| crystal | symmetry | system | theory | remark | result |
|---|---|---|---|---|---|
| wurtzite AlN | - | V_N–S_N pair, charge state -2 | r2SCAN | such values missed their lab check | initial-state N 1s binding-energy shift from the perfect crystal (one atom 4.5 Å from the defect's centre) -0.63 eV |
| Si0.5Ge0.5(100)-(2×1) slab with every dimer atom bonded to a single H | - | etch step (*Ge)2(*SiH)GeH + I(g) → (*Ge)2(*SiH)Ge• + HI(g) (I• taking H), periodic surface cell, 1.22 nm² in area | HSE06-D3(BJ)//r2SCAN+rVV10 with a ωB97M-V cluster correction | not checked against measurements; one random arrangement of the alloy; without the halogen atom's spin-orbit coupling | adsorption energy before reaction (negative if bound) -0.35 eV |
| a-In–Ga–Zn–O with cation ratio In:Ga:Zn = 4:1:1 | - | O atom (bonded to 4 In; 2.76 Å from the defect) at an O vacancy (charge +2; the missing O was bonded to 3 In; nearest metals In at 2.3 Å, In at 2.5 Å, In at 2.8 Å, In at 3.0 Å and In at 3.1 Å) | LAK on r2SCAN geometries | such values missed their lab check; a learned potential made the glass | quadrupole coupling C_Q of ¹⁷O 2.92 MHz |
| cristobalite-like GeSe2 | I-42d, No. 122 | Be_Ge defect, growth conditions chosen to minimise the dopant's formation energy, chemical potentials of -1.88 eV (Be) and -0.9 eV (Ge) referenced to the elements | r2SCAN+rVV10 with HSE06 band edges + a polaron self-interaction correction | not checked against measurements | formation energy with Fermi level at valence band top (charge -1) 2.29 eV |
| monoclinic ZrO2 | P21/c, No. 14 | Nb_Zr–Ge_Zr pair, charge state +1 | r2SCAN | - | Bader charge of O (mean over 2 atoms 3.0 Å from the defect's centre) -1.28 e; Bader charge of Zr (mean over 2 atoms 3.1 Å from the defect's centre) 2.67 e; Bader charge of O (one atom 3.1 Å from the defect's centre) -1.30 e; Bader charge of O (one atom 3.2 Å from the defect's centre) -1.32 e; Bader charge of O (mean over 2 atoms 3.8 Å from the defect's centre) -1.32 e; Bader charge of Zr (one atom 4.4 Å from the defect's centre) 2.67 e |
| gas-phase reaction Zr(N(CH3)2)4 + AlH3 → ZrH(N(CH3)2)3 + AlH2(N(CH3)2) | - | - | ωB97X-D3(BJ) | - | Zr-N distance (reacting bond in the first reactant) 2.05 Å; Zr-N Mayer bond order (reacting bond in the first reactant) 0.90; Hirshfeld charge on the Zr in the first reactant 0.67 e; Al-H distance (reacting bond in the second reactant) 1.59 Å; Al-H Mayer bond order (reacting bond in the second reactant) 0.95; Hirshfeld charge on the Al in the second reactant 0.49 e |
| a-In-Ga-O (cation ratio In:Ga = 1:2) | - | metal atom (of those within 4 Å) whose 1s level changes most at interstitial H (charge +1) | LAK ΔSCF on r2SCAN geometries | not checked against measurements; a learned potential made the glass; some sites include a lasting rearrangement of the glass | scatter (1σ) of the core-level Ga 2p binding-energy shift (over 21 sites where that is Ga) 0.22 eV |
| α-cristobalite SiO2(101) with 4.9 single silanols per nm² | - | loss peak (mostly the umbrella of CH3 bonded to Si) in the infrared difference spectrum (after less before, reacting groups only, field normal to the surface, 20 cm-1 line width) of the step O-SiMe3* + WF6 → O-WF5* + SiMe3F (earlier: SiMe3(NMe2) binds at O-H and loses NMe2 as HNMe2), 1.6 nm² cell | r2SCAN+rVV10 | such values missed their lab check in r2SCAN+rVV10; the product may have lower forms | harmonic wavenumber 1275 cm-1 |
| reaction Ni(tmeda)Cl2* → Ni(tmeda)Cl* + Cl* on Al/Ni-terminated NiAl(110) precovered with 6.1 Cl per nm² | - | 1.64 nm² cell, tmeda: tetramethylethylenediamine | optB88-vdW//rev-vdW-DF2 | the same calculation in rev-vdW-DF2 missed its lab check on clean surfaces' barriers; the barrier may be too high, as the path starts above the reactants' lowest state; the layer rearranges into a higher form than its reference, and a lower one may exist; the search may have missed a lower arrangement of the layer; no saddle was found on the path | energy of the proposed path's top above the adsorbed reactant 0.66 eV; energy of the proposed path's top less that on the clean surface, both relative to the gas 0.08 eV |
| 4H-SiC(0001) with an overlayer of Al2O3 | - | Si atom (bonded to 1 H at 1.76 Å and 3 C at 1.83 to 1.87 Å; bonded to the added H; 6.1 Å into the 4H-SiC from the interface at the Si face (0001) of 4H-SiC) at interstitial H (charge +1; 4.6 Å into the 4H-SiC from the interface at the Si face (0001) of 4H-SiC) in a stack | PBEsol ΔSCF on HSE06 geometries | atoms' shifts narrowly missed their lab check; one small model of the interface; the frozen core made Si's shifts 12% too large in test molecules | core-level Si 2p binding-energy shift (relative to the mean line inside the 4H-SiC without the defect) 1.03 eV; initial-state part of the Si 2p shift (relative to the mean line inside the 4H-SiC without the defect) 1.10 eV; final-state (screening) part of the Si 2p shift (relative to the mean line inside the 4H-SiC without the defect) -0.07 eV |
| reaction of adsorbed hfac with adsorbed H2O to give adsorbed Hhfac and adsorbed OH on Rh(100) | - | Hhfac: hexafluoroacetylacetone (enol), hfac: hexafluoroacetylacetonate | optB88-vdW//rev-vdW-DF2 | the same calculation in rev-vdW-DF2 missed its lab check; a lower minimum lies just before the saddle | activation barrier from the separately adsorbed reactants 0.02 eV |
| ZrSiO4 | I41/amd | La on Zr's site next to interstitial H, charge +2, spin 1, about C1 symmetry, nucleus: Zr with 8 O at 2.05 to 2.31 Å, 8.31 Å from the atom with the most spin | r2SCAN on HSE06 geometries | the defect's images may have set the spin's place | quadrupole coupling eQVzz/h of ⁹¹Zr -27.7 MHz; net spin on the atom (in its Voronoi cell) -0.013 electrons |
| a-In-Zn-O (cation ratio In:Zn = 1:1) | - | O atom (bonded to 1 In and 3 Zn; 3.66 Å from the defect) at an O vacancy (charge 0; the missing O was bonded to 1 In and 3 Zn; nearest metals In at 1.9 Å, Zn at 2.0 Å, Zn at 2.3 Å, Zn at 2.4 Å and In at 2.9 Å) | HSE06 on r2SCAN geometries | such values missed their lab check; a learned potential made the glass; it may ionize in a larger cell | quadrupole coupling C_Q of ¹⁷O 1.69 MHz |
| hydroxylated m-HfO2(-111) (2.3 terminal OH and 2.3 μ-OH per nm²) | - | band of the bend of OH bonded to Ga and Hf (mixed with the rock of CH3 bonded to C; the higher in wavenumber of 2 such; one mode per cell) at the reacting site after the step O-H* + GaEt3 → O-GaEt2* + C2H6, computational cell 1.3 nm² in area | r2SCAN+rVV10 | such values missed their lab check in r2SCAN+rVV10; the product may have lower forms | harmonic wavenumber 952 cm-1; harmonic wavenumber with D in place of H 709 cm-1 |
| a-Ga-Zn-O (cation ratio Ga:Zn = 1:1) | - | O atom (bonded to 2 Ga and 1 Zn; 3.10 Å from the defect) at an O vacancy holding one H (charge +1; as H on metal; the missing O was bonded to 1 Ga and 2 Zn; nearest metals Ga at 1.7 Å, Zn at 2.0 Å, Zn at 2.2 Å, Zn at 2.9 Å and Zn at 3.8 Å) | HSE06 on r2SCAN geometries | such values missed their lab check; a learned potential made the glass | quadrupole coupling C_Q of ¹⁷O 5.02 MHz |
| HCl-mediated splitting of the Sc–O bond in the Sc(OH)2(H2O)-OSi(OH)3 cluster model of scandium silicate in aqueous media | - | 3 additional explicit water molecules, 1 M preassociated etchant, incoming ligand binds to the metal first | ωB97M-V/SMD//B3LYP-D4 | this method missed its lab check; includes the metal's uptake of water; the metal may hold too few waters; forms with a further bridge, which can be much lower, were left out | electronic energy of the reactant complex relative to the separated reactants -178.4 kJ/mol; electronic energy of the first transition state relative to the separated reactants (Sc-Cl forms) -145.4 kJ/mol; electronic energy of the first intermediate relative to the separated reactants (with the bond whole and a new group other than water on the metal) -177.0 kJ/mol; electronic energy of the second transition state relative to the separated reactants (2 H transfers) -120.0 kJ/mol; electronic energy of the second intermediate relative to the separated reactants (with the bond whole and a new group other than water on the metal) -144.6 kJ/mol; electronic energy of the third transition state relative to the separated reactants (Sc-O breaks) -120.4 kJ/mol |
| Al8SbAs7 | F-43m, No. 216 | Sn_As defect, ordered alloy, 24g site, CN = 4 (Al), mean bond 2.47 Å | DD-RSH-CAM | - | distance from the Sn atom to its nearest neighbour, Al (charge +1) 2.62 Å; displacement of the Sn atom from the lattice site (charge +1) 0.22 Å; distance from the Sn atom to its nearest neighbour, Al (charge 0) 2.60 Å; displacement of the Sn atom from the lattice site (charge 0) 0.11 Å; distance from the Sn atom to its nearest neighbour, Al (charge -1) 2.56 Å; displacement of the Sn atom from the lattice site (charge -1) 0.02 Å |
| dissociation of adsorbed CH3CHCC into adsorbed CH3CCC and H on the Co/Si-terminated CoSi2(110) surface | - | - | rev-vdW-DF2 | this method missed its lab check | activation barrier from the adsorbed reactant 0.69 eV |
| a-In–Ga–Zn–O with cation ratio In:Ga:Zn = 3:2:1 | - | Ga atom (bonded to 4 O at 1.81 to 1.86 Å), undefected host, quenched structure no. 6 | r2SCAN | such values missed their lab check; a learned potential made the glass | quadrupole coupling C_Q of ⁷¹Ga 14.0 MHz; field-gradient asymmetry η 0.82 |
| wet-etch step in which HF and H3O⁺ in water jointly break the In-O bond of the In2O3 cluster model InCl2(H2O)-OIn(OH)2(H2O) | - | 3 additional explicit water molecules, 1 M preassociated etchant, incoming ligand binds to the metal first | LC-ωPBE-D3(BJ)/SMD//B3LYP-D4 | this method missed its lab check; the change with temperature is unreliable; the metal has fewer neighbors than in many solids, so may react far more easily than its film; the metal may hold too few waters; ωB97M-V's barriers on metals are below measured ones; forms with a further bridge, which can be much lower, were left out | log10 of the Eyring rate per bond in s⁻¹ (80 °C, 1 mol/L of preassociated etchant) 6.4 |
| H-terminated Si(100)-(2×1) (one H per dimer atom) | - | those unreacted Si-H bonds that were held in place (6 per cell) around the step Si-H* + HfBr4 → Si-HfBr3* + HBr, computational cell 1.2 nm² in area | finite-field PBEsol | not checked against measurements; the product may have lower forms; each bond is taken as a local mode | summed infrared intensity of their stretches (after the step, field normal to the surface) 42 km/mol |
| Be-doped polar orthorhombic Hf0.5Zr0.5O2 (Pca2₁) with Be on 3.12% of cation sites and charge-compensating vacancies on 1.56% of O sites | - | -2% biaxial strain relative to the polar phase's (001) plane, lowest-energy orientation for this phase, one Zr16Hf15BeO63 SQS cell | PBEsol | not checked against measurements | shortest edge of the pseudocubic cell 4.932 Å; middle edge of the pseudocubic cell 5.132 Å; longest edge of the pseudocubic cell 5.261 Å |
| sapphire (Al2O3) | - | S_O defect, charge state +4, S relaxed off-center, resembling an interstitial–vacancy pair | HSE06 | - | distance from S to O (the 2 nearest O among the neighbors of S and of its starting site) 1.60 Å; stretching force constant between S and O (the 2 nearest O among the neighbors of S and of its starting site) 24.5 eV/Å²; distance from S to Al (the nearest Al among the neighbors of S and of its starting site) 2.18 Å; stretching force constant between S and Al (the nearest Al among the neighbors of S and of its starting site) 12.8 eV/Å²; distance from S to Al (the 2nd nearest Al among the neighbors of S and of its starting site) 2.38 Å; stretching force constant between S and Al (the 2nd nearest Al among the neighbors of S and of its starting site) 5.8 eV/Å² |
| bare MgO(100) | - | one impact of a neutral 15 eV Ar atom, incident along the normal, on a line that passes 1.09 Å from O at the top and 1.11 Å from Mg at the top, slab at 0 K, depths below the host's highest atom, negative above it | r2SCAN molecular dynamics | one trajectory, not a mean | depth of the projectile (at 74.7 fs) -0.97 Å; depth of the projectile (at 104.7 fs) -1.61 Å; depth of the projectile (at 122.7 fs) -2.24 Å; depth of the projectile (at 136.8 fs) -2.83 Å; depth of the projectile (at 151.4 fs) -3.48 Å; depth of the projectile (at 166 fs) -4.12 Å |